Computed values

| Formula | Case | Theory | Remark | Calculated ε̄_s(maj) − EV of the in-gap Pb s level, majority spin [eV] | Calculated majority-spin Pb s gap-level bottom above the VBM [eV] | Calculated E_top of the majority-spin Pb s gap level − E_VBM [eV] | Occupancy of the majority-spin Pb s-like gap state [%] | Pb-projected weight of the majority-spin Pb s level within the bandgap [%] |
|---|---|---|---|---|---|---|---|---|
| InGaZnO4 (R3m) with Pb on 6.25% of the In sites (7.7×10²⁰ cm⁻³) | crystal with Ga and Zn in separate layers, periodic array of neutral dopants, at the undoped r2SCAN lattice, no spin-orbit coupling | LAK on r2SCAN geometries | not checked against measurements; its carriers are neither clearly free nor bound | 1.40 | 1.18 | 1.45 | 100 | 34 |
| R3m-phase InGaZnO4 doped on the In site at Pb/(Pb + In) = 11.1 at.% (1.4×10²¹ Pb atoms/cm³) | gallium and zinc occupying different crystal layers, neutral dopant superlattice, r2SCAN cell parameters of the undoped host, SOC excluded | HSE06 on r2SCAN geometries | not checked against measurements | 1.97 | 1.91 | 2.04 | 100 | 37 |